First-principles data

Within TPSS, Ta₂TiRuO₈ (P2/m, monoclinic) is found to have an electronic density of states near the Fermi level (within about 0.4 eV) of 0.452 states/eV per atom.
Within DFT (PBE), MnFe₂Ni₉ (P4/mmm, tetragonal) (+1.5% biaxial strain in the (110) plane) is found to have an electronic density of states near the Fermi level (within about 0.4 eV) of 0.834 states/eV per atom, a degree of spin polarisation around EF of -37.84 % and a highest spin moment of any atom of 3.286 μB.
Within DFT (PBE), TiVCo2Si2 (Pmn21) (-0.75% biaxial strain in the (001) plane) is found to have an electronic density of states near the Fermi level (within about 0.4 eV) of 0.802 states/eV per atom, a total energy per atom referenced to zero strain of 1.482 meV atom⁻¹ and a mean in-plane stress (negative in compression) of -2.597 GPa.
Within GFN1-xTB (tight binding), NbW₃S₈ (Pmm2, orthorhombic) (+1.5% shear strain between [100] and [001]) is found to have an electronic density of states near the Fermi level (within about 0.4 eV) of 0.310 states/eV per atom, a total energy per atom referenced to zero strain of 0.788 meV atom⁻¹ and a shearing stress (τ) of 0.995 GPa.
Within DFT (PBE), LiTi₈O₁₃ (R3̄, rhombohedral) (at 2 GPa) is found to have an electronic density of states near the Fermi level (within about 0.4 eV) of 0.290 states/eV per atom.
Within rev-vdW-DF2, B₂NP (P3m1, trigonal) is found to have an electronic density of states near the Fermi level (within about 0.4 eV) of 0.233 states/eV per atom.
HfZrTi₂Mo₈ (P3m1, trigonal) was studied in DFT (PBE), where its electronic density of states near the Fermi level (within about 0.4 eV) equals 0.769 states/eV per atom.
Mn₂Rh₂SbAs₃ (Pm, monoclinic) was studied in DFT (PBE), where its electronic density of states near the Fermi level (within about 0.4 eV) equals 0.590 states/eV per atom and its highest spin moment of any atom equals 1.633 μB.
CrWB₄ (P6̄m2, hexagonal) was studied in optB86b-vdW, where its electronic density of states near the Fermi level (within about 0.4 eV) equals 0.361 states/eV per atom.
Pt₂Pd₂GeSi₃ (Pm, monoclinic) (+3% uniaxial strain along [001], other dimensions held) was studied in r2SCAN meta-GGA, where its electronic density of states near the Fermi level (within about 0.4 eV) equals 0.268 states/eV per atom, its total energy per atom referenced to zero strain equals 10.57 meV atom⁻¹ and its uniaxial normal stress (compression negative) equals 7.090 GPa.
TaMn₂ (P6₃/mmc, hexagonal) (-1.6% biaxial strain in the (0001) plane) was studied in DFT-LDA, where its electronic density of states near the Fermi level (within about 0.4 eV) equals 1.388 states/eV per atom.
Within DFT (PBE), Zr₂W₃Ti₃Si₈ (Pmm2, orthorhombic) (+1.5% uniaxial strain along [001], other dimensions held) is found to have an electronic density of states near the Fermi level (within about 0.4 eV) of 0.586 states/eV per atom.
Within r2SCAN meta-GGA, ScGdCuO₄ (Cmcm, orthorhombic) is found to have an electronic density of states near the Fermi level (within about 0.4 eV) of 0.103 states/eV per atom, a degree of spin polarisation around EF of 0.94 % and a highest spin moment of any atom of 6.850 μB.
Ti3ReS8 (P-6m2) (at 0.5 GPa) was studied in DFT (PBEsol) (remark: doubtful), where its electronic density of states near the Fermi level (within about 0.4 eV) equals 0.427 states/eV per atom and its degree of spin polarisation around EF equals 2.99 %.
NbMoN₂ (P3̄m1, trigonal) was studied in DFT (PBE), where its electronic density of states near the Fermi level (within about 0.4 eV) equals 0.378 states/eV per atom.
Ta2NbWO8 (P2/m) was studied in DFT (PBE), where its electronic density of states near the Fermi level (within about 0.4 eV) equals 0.449 states/eV per atom.
Within DFT (PBE), Si₈Ge₃C₃Sn₂ (P3m1, trigonal) (+1% uniaxial strain along [0001]) is found to have an electronic density of states near the Fermi level (within about 0.4 eV) of 0.219 states/eV per atom, a total energy per atom referenced to zero strain of 1.070 meV atom⁻¹ and a uniaxial normal stress (compression negative) of 1.632 GPa.
rhombohedral B₁₃N₂ (at 16 GPa) was studied in DFT (PBEsol), where its electronic density of states near the Fermi level (within about 0.4 eV) equals 0.171 states/eV per atom.
Within DFT (PBEsol), YbC₆ (P6₃/mmc, hexagonal) (-1.5% biaxial strain in the (0001) plane) is found to have an electronic density of states near the Fermi level (within about 0.4 eV) of 0.334 states/eV per atom, a total energy per atom referenced to zero strain of 11.96 meV atom⁻¹ and a mean in-plane stress (negative in compression) of -12.82 GPa.
Within DFT (PBEsol), MnFe₂Pt₂Co₇ (Pmm2, orthorhombic) is found to have an electronic density of states near the Fermi level (within about 0.4 eV) of 1.155 states/eV per atom, a degree of spin polarisation around EF of -46.71 % and a highest spin moment of any atom of 3.309 μB.
ZrTa₂C₃ (C2/m, monoclinic) was studied in DFT (PBEsol), where its electronic density of states near the Fermi level (within about 0.4 eV) equals 0.284 states/eV per atom and its energy per atom referenced to the P21/m atomic arrangement equals 1.687 meV atom⁻¹.
WMo3Te8 (Pm) (+2% uniaxial strain along [010]) was studied in r2SCAN+rVV10, where its electronic density of states near the Fermi level (within about 0.4 eV) equals 0.304 states/eV per atom.
Ta₈C₅ (R3̄m, rhombohedral) was studied in DFT (PBE), where its electronic density of states near the Fermi level (within about 0.4 eV) equals 0.433 states/eV per atom.
Within DFT (PBE), RuNi₃Si₈ (P4/mmm, tetragonal) is found to have an electronic density of states near the Fermi level (within about 0.4 eV) of 0.261 states/eV per atom.